First-principles data

PBEsol run on iron triantimonide skutterudite finished: net moment = 0.25 μB per atom
HSE06 run on BiRuLa2O6 in R3, at 5 GPa finished: net moment = 0.10 μB per atom
r2SCAN run on Hf1 O8 Ti2 W1 in Imm2, orthorhombic, uniaxial strain ∥ [010]: -0.8% finished: net moment = 0.17 μB per atom
PBE0@PBE run on antifluorite dipotassium hexachlororhenate finished: net moment = 0.33 μB per atom
r2SCAN run on BaSrRuTiO6 in P4/nmm finished: net moment = 0.20 μB per atom
PBEsol run on Ca3Ru2O7 in I4/mmm, on the lattice of Sr3Ru2O7 (remark: doubtful) finished: net moment = 0.26 μB per atom
r2SCAN run on Li1 Mn2 O8 V3 in C2/m, monoclinic finished: net moment = 1.00 μB per atom
r2SCAN run on As2 Mn1 Ni1 Sr1 in I-4m2, tetragonal finished: net moment = 0.61 μB per atom